Computed values

AsPdSe (Immm), at 20 GPa by r²SCAN+rVV10 => density of states within about 0.2 eV of the Fermi level 0.419 states/eV per atom
GeGa2S4 (I-4m2) by PBEsol => density of states within about 0.2 eV of the Fermi level 0.225 states/eV per atom
Al-W-Mo compound AlW2Mo3 (Pm), +2% biaxial strain in (100), no Poisson relaxation by r2SCAN => density of states within about 0.2 eV of the Fermi level 0.523 states/eV per atom, energy relative to the unstrained cell 21.66 meV/atom, mean in-plane stress, positive in tension 10.82 GPa
L12 CuNi3, at 2 GPa by LDA (VWN) (remark: doubtful) => density of states within about 0.2 eV of the Fermi level 1.301 states/eV per atom, spin polarisation near the Fermi level -43.66 %